Simulation summary

GW (G₀W₀@HSE06) run on α-Ga2O3 (R-3c), substitutional chromium impurity at the gallium site, 1 in every 16 substituted finished: calculated width of the largest electronic gap close to EF = 4.677 eV, calculated HOMO-LUMO energy gap ΔEHL = 4.677 eV; vs experimental value: undoped Ga2O3 (α, corundum, R-3c): band gap = 5.1 eV
HSE06 hybrid DFT run on tetragonal SnZnCu2S4 (I-4) finished: calculated width of the largest electronic gap close to EF = 1.352 eV, calculated HOMO-LUMO energy gap ΔEHL = 1.352 eV
mTASK run on orthorhombic Mg3Rb2GeP4 (C222) finished: calculated width of the largest electronic gap close to EF = 2.190 eV, calculated HOMO-LUMO energy gap ΔEHL = 2.190 eV
HSE06 hybrid DFT run on BaTiO3 (Amm2) finished: calculated width of the largest electronic gap close to EF = 3.572 eV, calculated HOMO-LUMO energy gap ΔEHL = 3.572 eV; vs experimental value: BaTiO3 (P4mm): band gap = 3.1 eV (bulk)